Calculated properties

At the HSE06 level, TiTlLiF6 (P312) (biaxially strained by +1.5% in the (0001) plane) shows a calculated minimum direct band gap of 5.185 eV, an E_strain of 0.607 meV/atom and a mean biaxial stress (tension positive) of 0.808 GPa.

According to HSE06, Cs3SeO4F (I4/mcm) has a calculated minimum direct band gap of 6.168 eV.